First-principles data

## ZnSe, complex of a Zn vacancy defect and a Li-for-Zn substitution
r²SCAN results
remark: Li_Zn–v_Zn can rearrange into a lower defect
E_rel (lowest found at r = 5.67 Å, q = -3, zero at the nearest pair): -0.30 eV

## diamond-cubic Ge (space group Fd-3m), P on Ge's site next to P on Ge's site
r²SCAN results
E_rel (lowest found at r = 4.01 Å, q = +2, zero at the nearest pair): -0.40 eV
E_rel (lowest found at r = 4.71 Å, q = +2, zero at the nearest pair): -0.48 eV
E_rel (lowest found at r = 5.68 Å, q = +2, zero at the nearest pair): -0.49 eV